DFT results

At the DFT (r2SCAN) level, Co-substituted Si site at the tetragonal MoSi$_{2}$(110)–β-Si$_{3}$N$_{4}$(0001) coincidence-lattice interface (most stable site, one solute atom per 0.53 nm², matched at 3:1 surface cells, rotated by 29.9°, Si3N4 strained by 3.1% and 2.8%) (remark: an idealized interface, with no sites tried inside the Si3N4) shows a distance between the cobalt solute and its closest nitrogen neighbor of 1.81 angstrom, a distance between the cobalt solute and its closest molybdenum neighbor of 2.48 angstrom, a net Bader charge of the Co solute of 0.26 e, a m$_{Hirshfeld}$ of the Co solute of 1.39 μ_B and a V$_{Vor}$(Co solute) of 13.4 Å^3.